First-principles data

Formula	Symmetry	Case	Method	Remark	Result
monoclinic HfO2	P21/c	oxygen divacancy (V_O–V_O), O sites with 4 Hf ligands, mean bond length 2.20 Å, and 4 Hf ligands, mean bond length 2.20 Å, net spin moment 0 μB when the charge is -2 and 1 μB when it is -3	DD-r2SCAN + one-dimensional multiphonon theory with HSE06 coupling	the spin is unsure; a lower electronic state was found; such values missed their lab check badly, and real capture can be far faster	σn(T = 300 K) for direct multiphonon capture of an electron at a defect of charge -2 1.2e-17 cm²
OH-terminated α-cristobalite SiO2(101) bearing 4.9 single Si–OH groups per square nanometer	-	Si atom (in C6H18Cl2GeSbSi2; bonded to 3 C and Sb; one of 2 alike) of the adsorbed product of the step O-GeCl3* + Sb(SiMe3)3 → O-GeCl2(Sb(SiMe3)2)* + SiMe3Cl (earlier: GeCl4 binds at O-H and loses Cl as HCl), adsorbed at a surface density of 0.61 × 10¹⁴ per cm²	r2SCAN+rVV10	the product may have lower forms	interatomic distance between bonded Si and C atoms 1.87 Å; interatomic distance between bonded Si and Sb atoms 2.62 Å; z − z(top heavy atom of the adsorbate-free surface) 3.0 Å